PBE+D3(BJ) gives Ga2Sb2SeTe5 [Pm] a ΔEf of -0.17 eV per atom.

DFT-PBEsol gives AlInSc2N4 [C2/m] a frequency of the lowest Γ-point optical mode (negative values denote imaginary frequencies) of 152.0 cm⁻¹.

DFT-PBE predicts that WRuIr2O8 [Pmmm] (-1.5% biaxial strain in the (001) plane) has an average volume per atom of 10.8 Å³/atom.

Experiment gives unstrained CuInS2 (tetragonal, I-42d) a band gap of 1.5 eV (direct). HSE03 predicts that CuAu-ordered copper indium sulfide [P-4m2] (uniaxial [100] strain of +2%, laterally clamped) has a calculated Eg^dir of 0.850 eV.